Calculated properties

With r2SCAN, we obtain for a neutral F-site vacancy (V_F) in TiMnF6 (R-3) (32-atom simulation cell) a total spin magnetic moment of the cell of 21 μ_B and a maximum local spin moment of 4.389 μ_B.
With PBEsol, we obtain for a Cl-on-Br substitution (Cl_Br) in MnScCsBr6 (P312) (5.56% Cl-doped) a total spin magnetic moment of the cell of 15 μ_B and a maximum local spin moment of 4.460 μ_B.
With TM, we obtain for a neutral Co-site vacancy (V_Co) in CoZrLiGe (F-43m) (32-atom simulation cell) a total spin magnetic moment of the cell of 1 μ_B and a maximum local spin moment of 0.174 μ_B.
With AM05, we obtain for a S-on-O substitution (S_O) in MoCs2OBr5 (I4mm) (1 out of 4) a total spin magnetic moment of the cell of 3.999 μ_B and a maximum local spin moment of 0.905 μ_B.
Calculations on a Mn-on-Sc substitution (Mn_Sc) in CuScRa2O4 (P4/mmm) (1 out of 4) with r2SCAN+rVV10 yield a total spin magnetic moment of the cell of 4 μ_B and a maximum local spin moment of 3.440 μ_B.
Calculations on a Sb-on-Ta substitution (Sb_Ta) in MoNb2TaS8 (P-6m2) (1 out of 4) with rVV10 (remark: doubtful) yield a total spin magnetic moment of the cell of 2.811 μ_B.
Calculations on a neutral Sn-site vacancy (V_Sn) in SnIn2MgO6 (R3) (40-atom simulation cell) with LDA yield a total spin magnetic moment of the cell of 4 μ_B and a maximum local spin moment of 0.576 μ_B.
Calculations on Mn substituting for Co (next to 4 Co and 4 Ir) in IrCo2Ga (F-43m) (1 in 16) with r2SCAN (remark: doubtful) yield a total spin magnetic moment of the cell of 31.05 μ_B.
Calculations on Si substituting for B in AlBNP (P3m1) (1 in 9) with DSH (remark: doubtful) yield a total spin magnetic moment of the cell of 0.250 μ_B and a maximum local spin moment of 0.007 μ_B.
Calculations on a Sb-on-Te substitution (Sb_Te) in CdFr2Te2 (Ibam) (1 out of 12) with r2SCAN+rVV10 yield a total spin magnetic moment of the cell of 1 μ_B and a maximum local spin moment of 0.426 μ_B.
Calculations on a neutral Ag vacancy in KAgC2 (P4/mmm) (32-atom cell) with HLE16 yield a total spin magnetic moment of the cell of 0.998 μ_B and a maximum local spin moment of 0.351 μ_B.
Calculations on a Co-on-Ru substitution (Co_Ru) in Ru4YLa (F-43m) (1 out of 16) with HSE12s (remark: doubtful) yield a total spin magnetic moment of the cell of 10.98 μ_B.